r²SCAN+D4 run on Li2UN2 (lithium uranium nitride) (No. 164) finished: bulk modulus = 127 GPa
the study of a defect (r²SCAN+rVV10, against HSE06's band edges) run on InAl2P3 (indium aluminum phosphide) (No. 36), H_i defect finished: defect's formation energy in mid-gap, under the growth that favours it = 2.01 eV
r2SCAN run on Mg3Ta4O12F2(100) surface (No. 14) finished: surface energy = 1.3 J/m²
r2SCAN run on BaSrHfNbO6 (F-43m) finished: density = 7.09 g/cm³, energy above competing phases = 54 meV/atom, cohesive energy = 6.70 eV/atom, states at Fermi level = 0.24 per eV per atom
r²SCAN+rVV10 run on Sc2SiAs(111) surface (No. 63) finished: surface energy = 1.1 J/m²
r2SCAN run on intermetallic MoPd2 (No. 71) finished: formation energy = -0.1 eV per atom
r²SCAN+rVV10 run on Sr3Sc2O5Te (No. 123) finished: net magnetic moment = 0.0 μB per atom
r2SCAN run on HfTi4N5 (R-3m), (10-17) surface finished: work function = 3.4 eV
r²SCAN+rVV10 run on Nb3S4 (niobium sulfide) (No. 58) finished: formation energy = -1.3 eV per atom
r2SCAN run on ZnAlPS (No. 33) finished: density = 3.22 g/cm³, energy above competing phases = 28 meV/atom, cohesive energy = 3.69 eV/atom
r2SCAN run on intermetallic TaVNiPt5 (No. 123) finished: volume = 15 Å³ per atom
HSE06 run on LiGaGe3P4 (No. 11) finished: calculated least direct gap = 0.71 eV
r²SCAN+rVV10 run on Ru2ZnSn (P63/mmc), (10-10) surface finished: work function = 4.4 eV
MS2 run on Lu6Os6Ga16Si (lutetium osmium gallium silicide) (No. 225) finished: net magnetic moment = 0.0 μB per atom
the study of a defect (r²SCAN, against HSE06's band edges, with one trapped carrier's self-interaction removed) run on SrBi2O6 (strontium bismuth oxide) (No. 162), Sn_Bi defect finished: dopant's formation energy in mid-gap = 1.53 eV
PBEsol run on Ti9CuC6Sb2 (No. 12) finished: bulk modulus = 168 GPa